Calculated properties

At the HSE06 level, the Al-N pair (Al_{Si}–N_{O}) in quartz (SiO2) (space group P3221) (charge 0, spin 1, about C1 symmetry, nucleus: O with 2 Si at 1.59 to 1.62 Å, 2.61 Å from the atom with the most spin) shows a net p-electron spin within the atom's projector augmented-wave sphere of 0.029 electrons.
At the HSE06 level, N at the O position (N_{O}) in α-Al2O3 (space group R-3c) (charge +2, spin 1/2, about C1 symmetry, nucleus: O with 1 N at 1.44 Å and 3 Al at 1.86 to 2.15 Å, 1.44 Å from the atom with the most spin) shows a net p-electron spin within the atom's projector augmented-wave sphere of 0.040 electrons.
At the HSE06 level, interstitial O in β-Si3N4 (space group P63/m) (charge +1, spin 1/2, about C1 symmetry, nucleus: N with 3 Si at 1.71 to 1.75 Å, 2.7 Å from the atom with the most spin) shows a net p-electron spin within the atom's projector augmented-wave sphere of 0.026 electrons.
At the HSE06 level, Ru at the Hf position (Ru_{Hf}) in monoclinic HfO2 (space group P21/c) (charge -1, spin 1/2, about C1 symmetry, nucleus: O with 3 Hf at 2.12 to 2.24 Å and 1 Ru at 2.18 Å, 2.18 Å from the atom with the most spin) shows a net p-electron spin within the atom's projector augmented-wave sphere of 0.011 electrons.